Calculations on bcc Hg with WC yield a mean density of states in a window of roughly ±0.2 eV centred on EF of 0.194 states/eV per atom and a Fermi-surface average of vF of 9.287 10⁵ m/s.

With MACE-MPA-0 (machine-learned potential), we obtain for the (101̄0) surface of Zr₃Ru₃VSi₂ (No. 189) (22.9 Å thick) a surface energy σ of 2.37 J/m^2.